Calculated properties

At the HSE06 ΔSCF on r²SCAN geometries level, an O atom (neighbours In at 2.12 Å (which has 5 O), In at 2.15 Å (5 O), In at 2.27 Å (6 O), In at 2.40 Å (5 O); 2.55 Å from the defect) at interstitial H (charge -1; as H on metal; nearest metals In at 1.9 Å, In at 2.0 Å, In at 2.8 Å, In at 3.1 Å and In at 3.4 Å) in amorphous oxide with a metal composition of In:Ga:Zn = 2:2:1 (remark: not checked against measurements; a learned potential made the glass; usually not the lowest form at this charge; without the cell's charged background, about 0.2 eV higher per unit of positive charge) shows a core-level O 1s binding-energy shift (relative to its element's mean in the defect-free film) of -0.89 eV.

According to DD-RSH-CAM, a copper interstitial defect in rutile F2Mg (space group #136) (remark: a lower state may be missing; less sure for a partly filled d or f shell; the host's gap may be too wide; this method missed its lab check) has a transition level above valence band (+2/+1) of 8.19 eV, a transition level below conduction band (+2/+1) of 6.02 eV, a transition level above valence band (+1/-1) of 11.83 eV and a transition level below conduction band (+1/-1) of 2.37 eV.